According to AMSET without the carriers' screening of phonons (r2SCAN's bands fitted to HSE06's, with spin-orbit coupling), RaTe3 (P-421m) (temperature: 600, bands: hse06, carriers: holes, doping: 19) has a mobility of holes at 600 K by AMSET of 3 cm²/(V s), a mobility of holes at 600 K by AMSET along the second-best axis of 3 cm²/(V s), a share of polar phonons in the pure crystal's scattering of holes at 600 K of 93 %, a rate at which polar phonons scatter holes in the pure crystal at 600 K of 315.4 per ps, a mobility with 10¹⁹ holes per cm³ at 600 K by AMSET of 2 cm²/(V s) and a conductivity with 10¹⁹ holes per cm³ at 600 K by AMSET of 4 S/cm.
According to AMSET without the carriers' screening of phonons (r2SCAN's bands fitted to HSE06's, with spin-orbit coupling), Bi1 K1 Te2 (R3̄m, rhombohedral) (temperature: 600, bands: hse06, carriers: holes, doping: 19) has a mobility of holes at 600 K by AMSET of 3 cm²/(V s), a mobility of holes at 600 K by AMSET along the second-best axis of 4 cm²/(V s), a share of polar phonons in the pure crystal's scattering of holes at 600 K of 95 %, a rate at which polar phonons scatter holes in the pure crystal at 600 K of 446.5 per ps, a mobility with 10¹⁹ holes per cm³ at 600 K by AMSET of 2 cm²/(V s) and a conductivity with 10¹⁹ holes per cm³ at 600 K by AMSET of 4 S/cm.
According to AMSET without the carriers' screening of phonons (r2SCAN's bands fitted to HSE06's, with spin-orbit coupling), B1 Cu2 In1 Se4 (I4̄, tetragonal) has a mobility of holes at 600 K by AMSET of 22 cm²/(V s), a peak power factor with holes at 600 K by AMSET of 21.0 μW/(cm K²), a Seebeck coefficient with 10¹⁹ holes per cm³ at 600 K by AMSET of 451 μV/K, a peak figure of merit with holes at 600 K for an assumed lattice of 0.75, a mobility of holes at 600 K by AMSET along the second-best axis of 19 cm²/(V s) and a rate at which polar phonons scatter holes in the pure crystal at 600 K of 86.3 per ps.
According to AMSET without the carriers' screening of phonons (r2SCAN's bands fitted to HSE06's, with spin-orbit coupling), Ag1 Cu5 O3 (P3̄m1, trigonal) (temperature: 600, bands: hse06, carriers: holes, doping: 19) has a mobility of holes at 600 K by AMSET of 4 cm²/(V s), a mobility of holes at 600 K by AMSET along the second-best axis of 6 cm²/(V s), a share of polar phonons in the pure crystal's scattering of holes at 600 K of 88 %, a rate at which polar phonons scatter holes in the pure crystal at 600 K of 141.4 per ps, a mobility with 10¹⁹ holes per cm³ at 600 K by AMSET of 3 cm²/(V s) and a conductivity with 10¹⁹ holes per cm³ at 600 K by AMSET of 6 S/cm.
According to AMSET without the carriers' screening of phonons (r2SCAN's bands fitted to HSE06's, without spin-orbit coupling), Bi1 Te3 Y1 (R3̄m, rhombohedral) (temperature: 600, bands: hse06, carriers: holes, doping: 19) has a mobility of holes at 600 K by AMSET of 4 cm²/(V s), a mobility of holes at 600 K by AMSET along the second-best axis of 6 cm²/(V s), a share of polar phonons in the pure crystal's scattering of holes at 600 K of 92 %, a rate at which polar phonons scatter holes in the pure crystal at 600 K of 257.7 per ps, a mobility with 10¹⁹ holes per cm³ at 600 K by AMSET of 4 cm²/(V s) and a conductivity with 10¹⁹ holes per cm³ at 600 K by AMSET of 7 S/cm.
According to AMSET without the carriers' screening of phonons (r2SCAN's bands fitted to HSE06's, with spin-orbit coupling), Ag2 Mg1 Si1 Te4 (I4̄2m, tetragonal) (temperature: 600, bands: hse06, carriers: holes, doping: 19) has a mobility of holes at 600 K by AMSET of 36 cm²/(V s), a mobility of holes at 600 K by AMSET along the second-best axis of 38 cm²/(V s), a share of polar phonons in the pure crystal's scattering of holes at 600 K of 95 %, a rate at which polar phonons scatter holes in the pure crystal at 600 K of 69.5 per ps, a mobility with 10¹⁹ holes per cm³ at 600 K by AMSET of 27 cm²/(V s) and a conductivity with 10¹⁹ holes per cm³ at 600 K by AMSET of 43 S/cm.
At the AMSET without the carriers' screening of phonons (r2SCAN's bands fitted to HSE06's, with spin-orbit coupling) level, Ba1 Cu1 Sc1 Te3 (Cmcm, orthorhombic) (temperature: 600, bands: hse06, carriers: holes, doping: 19) shows a mobility of holes at 600 K by AMSET of 28 cm²/(V s), a mobility of holes at 600 K by AMSET along the second-best axis of 31 cm²/(V s), a share of polar phonons in the pure crystal's scattering of holes at 600 K of 99 %, a rate at which polar phonons scatter holes in the pure crystal at 600 K of 164.5 per ps, a mobility with 10¹⁹ holes per cm³ at 600 K by AMSET of 25 cm²/(V s) and a conductivity with 10¹⁹ holes per cm³ at 600 K by AMSET of 40 S/cm.
At the AMSET without the carriers' screening of phonons (r2SCAN's bands fitted to HSE06's, with spin-orbit coupling) level, As4 Ga2 Mg1 Si1 (I4̄2m, tetragonal) shows a mobility of holes at 600 K by AMSET of 67 cm²/(V s), a peak power factor with holes at 600 K by AMSET of 29.6 μW/(cm K²), a Seebeck coefficient with 10¹⁹ holes per cm³ at 600 K by AMSET of 382 μV/K, a peak figure of merit with holes at 600 K for an assumed lattice of 0.87, a mobility of holes at 600 K by AMSET along the second-best axis of 63 cm²/(V s) and a rate at which polar phonons scatter holes in the pure crystal at 600 K of 43.9 per ps.
At the AMSET without the carriers' screening of phonons (r2SCAN's bands fitted to HSE06's, with spin-orbit coupling) level, Ag1 Ga5 S8 (P4̄2m, tetragonal) shows a mobility of holes at 600 K by AMSET of 4 cm²/(V s), a peak power factor with holes at 600 K by AMSET of 8.6 μW/(cm K²), a Seebeck coefficient with 10¹⁹ holes per cm³ at 600 K by AMSET of 521 μV/K, a peak figure of merit with holes at 600 K for an assumed lattice of 0.41, a mobility of holes at 600 K by AMSET along the second-best axis of 6 cm²/(V s) and a rate at which polar phonons scatter holes in the pure crystal at 600 K of 320.6 per ps.
According to AMSET without the carriers' screening of phonons (r2SCAN's bands fitted to HSE06's, with spin-orbit coupling), Li1 Rb2 Sb1 (P6₃/mmc, hexagonal) (temperature: 600, bands: hse06, carriers: holes, doping: 19) has a mobility of holes at 600 K by AMSET of 6 cm²/(V s), a mobility of holes at 600 K by AMSET along the second-best axis of 7 cm²/(V s), a share of polar phonons in the pure crystal's scattering of holes at 600 K of 98 %, a rate at which polar phonons scatter holes in the pure crystal at 600 K of 295.9 per ps, a mobility with 10¹⁹ holes per cm³ at 600 K by AMSET of 5 cm²/(V s) and a conductivity with 10¹⁹ holes per cm³ at 600 K by AMSET of 8 S/cm.
At the AMSET without the carriers' screening of phonons (r2SCAN's bands fitted to HSE06's, with spin-orbit coupling) level, Cu2 Hg1 Si1 Te4 (I4̄2m, tetragonal) (temperature: 600, bands: hse06, carriers: holes, doping: 19) shows a mobility of holes at 600 K by AMSET of 82 cm²/(V s), a mobility of holes at 600 K by AMSET along the second-best axis of 77 cm²/(V s), a share of polar phonons in the pure crystal's scattering of holes at 600 K of 91 %, a rate at which polar phonons scatter holes in the pure crystal at 600 K of 47.4 per ps, a mobility with 10¹⁹ holes per cm³ at 600 K by AMSET of 67 cm²/(V s) and a conductivity with 10¹⁹ holes per cm³ at 600 K by AMSET of 108 S/cm.
At the AMSET without the carriers' screening of phonons (r2SCAN's bands fitted to HSE06's, with spin-orbit coupling) level, Ag1 Cu1 P4 (P2₁/c, monoclinic) (temperature: 600, bands: hse06, carriers: holes, doping: 19) shows a mobility of holes at 600 K by AMSET of 267 cm²/(V s), a mobility of holes at 600 K by AMSET along the second-best axis of 277 cm²/(V s), a share of polar phonons in the pure crystal's scattering of holes at 600 K of 84 %, a rate at which polar phonons scatter holes in the pure crystal at 600 K of 10.8 per ps, a mobility with 10¹⁹ holes per cm³ at 600 K by AMSET of 138 cm²/(V s) and a conductivity with 10¹⁹ holes per cm³ at 600 K by AMSET of 222 S/cm.
At the AMSET without the carriers' screening of phonons (r2SCAN's bands fitted to HSE06's, with spin-orbit coupling) level, As3 In5 Se3 (Pmm2, orthorhombic) shows a mobility of holes at 600 K by AMSET of 7 cm²/(V s), a peak power factor with holes at 600 K by AMSET of 7.3 μW/(cm K²), a Seebeck coefficient with 10¹⁹ holes per cm³ at 600 K by AMSET of 436 μV/K, a peak figure of merit with holes at 600 K for an assumed lattice of 0.32, a mobility of holes at 600 K by AMSET along the second-best axis of 3 cm²/(V s) and a rate at which polar phonons scatter holes in the pure crystal at 600 K of 211.1 per ps.
According to AMSET without the carriers' screening of phonons (r2SCAN's bands fitted to HSE06's, with spin-orbit coupling), NaPb4LaSe6 (I41/amd) (temperature: 600, bands: hse06, carriers: holes, doping: 19) has a mobility of holes at 600 K by AMSET of 34 cm²/(V s), a mobility of holes at 600 K by AMSET along the second-best axis of 51 cm²/(V s), a share of polar phonons in the pure crystal's scattering of holes at 600 K of 98 %, a rate at which polar phonons scatter holes in the pure crystal at 600 K of 144.4 per ps, a mobility with 10¹⁹ holes per cm³ at 600 K by AMSET of 32 cm²/(V s) and a conductivity with 10¹⁹ holes per cm³ at 600 K by AMSET of 51 S/cm.